{"formula": "zinc-blende SiC (3C, F-43m) with 6.25% Te substitution on the C sublattice (3.0×10²¹ dopants/cm³)", "case": "periodic charge-neutral doping, pristine r2SCAN lattice constants", "xc": "r²SCAN", "remark": "the same calculation in HSE06 missed its lab check", "change from spin-orbit coupling in the optical effective mass (undoped host with as many electrons in rigid bands) [%]": 0.0}
{"formula": "substitutional Si_(1−x)As_x (Fd-3m, x = 3.12%, [As] = 1.5×10²¹ cm⁻³)", "case": "periodic charge-neutral doping, pristine r2SCAN lattice constants", "xc": "r²SCAN", "remark": "the same calculation in HSE06 missed its lab check", "change from spin-orbit coupling in the optical effective mass (undoped host with as many electrons in rigid bands) [%]": 0.0}
{"formula": "antimony-doped SnO2 (space group P42/mnm) with 6.25% of the tin substituted (1.7×10²¹ dopant atoms/cm³)", "case": "periodic charge-neutral doping, pristine r2SCAN lattice constants", "xc": "r²SCAN", "remark": "the same calculation in HSE06 missed its lab check", "change from spin-orbit coupling in the optical effective mass (undoped host with as many electrons in rigid bands) [%]": 0.0}
{"formula": "GaN (space group P6_3mc) doped with 9.2×10²⁰ cm⁻³ of Cd replacing 2.08% of the Ga atoms", "case": "periodic charge-neutral doping, pristine r2SCAN lattice constants", "xc": "r²SCAN", "remark": "the same calculation in HSE06 missed its lab check", "change from spin-orbit coupling in the optical effective mass (undoped host with as many holes in rigid bands) [%]": 0.0}
{"formula": "P42/mnm phase of SnO2 in which tungsten substitutes for 3.12% of the tin atoms (8.6×10²⁰ dopants per cm³)", "case": "periodic charge-neutral doping, pristine r2SCAN lattice constants", "xc": "r²SCAN", "remark": "the same calculation in HSE06 missed its lab check", "change from spin-orbit coupling in the optical effective mass (undoped host with as many electrons in rigid bands) [%]": 0.0}
{"formula": "P-substituted 2H-MoS2 (P63/mmc, 6.25% of the S sublattice, 2.3×10²¹ dopants/cm³)", "case": "neutral impurities arranged periodically in the bulk layered host, at the pure host's r2SCAN+rVV10 lattice constants", "xc": "r2SCAN on r2SCAN+rVV10 geometries", "remark": "the same calculation in HSE06 missed its lab check", "change from spin-orbit coupling in the optical effective mass (undoped host with as many holes in rigid bands) [%]": 0.0}
{"formula": "2H-WS2 (P63/mmc) with Cl on 1.56% of the S sites (5.7×10²⁰ cm⁻³)", "case": "bulk layered crystal, periodic array of neutral dopants, at the undoped r2SCAN+rVV10 lattice", "xc": "r2SCAN on r2SCAN+rVV10 geometries", "remark": "the same calculation in HSE06 missed its lab check", "change from spin-orbit coupling in the optical effective mass (undoped host with as many electrons in rigid bands) [%]": 5}
{"formula": "ZnO (space group P6_3mc) doped with 8.8×10²⁰ cm⁻³ of Ge replacing 2.08% of the Zn atoms", "case": "periodic charge-neutral doping, pristine r2SCAN lattice constants", "xc": "r²SCAN", "remark": "the same calculation in HSE06 missed its lab check", "change from spin-orbit coupling in the optical effective mass (undoped host with as many electrons in rigid bands) [%]": 0.0}
{"formula": "C2/m β-Ga2O3 with 2.5% Ti substitution on the Ga sublattice (9.5×10²⁰ dopants/cm³)", "case": "periodic array of neutral dopants, site beside 6 O, at the undoped r2SCAN lattice", "xc": "r²SCAN", "remark": "the same calculation in HSE06 missed its lab check; dopant states pin the Fermi level, so the carrier count is an estimate", "change from spin-orbit coupling in the optical effective mass (undoped host with as many electrons in rigid bands) [%]": 0.0}
{"formula": "Si3Ge (P-4m2) doped with arsenic to 3.8×10²⁰ cm⁻³ (3.12% of the germanium sites)", "case": "atomically ordered alloy, neutral dopants on a regular lattice, r2SCAN cell of the dopant-free crystal", "xc": "r²SCAN", "remark": "the same calculation in HSE06 missed its lab check", "change from spin-orbit coupling in the optical effective mass (undoped host with as many electrons in rigid bands) [%]": 0.0}
{"formula": "zinc-blende SiC (3C, F-43m) with 6.25% As substitution on the Si sublattice (3.0×10²¹ dopants/cm³)", "case": "periodic charge-neutral doping, pristine r2SCAN lattice constants", "xc": "r²SCAN", "remark": "the same calculation in HSE06 missed its lab check", "change from spin-orbit coupling in the optical effective mass (undoped host with as many electrons in rigid bands) [%]": 0.0}
{"formula": "ZnO (space group P6_3mc) doped with 5.9×10²⁰ cm⁻³ of Zr replacing 1.39% of the Zn atoms", "case": "periodic charge-neutral doping, pristine r2SCAN lattice constants", "xc": "r²SCAN", "remark": "the same calculation in HSE06 missed its lab check", "change from spin-orbit coupling in the optical effective mass (undoped host with as many electrons in rigid bands) [%]": 0.0}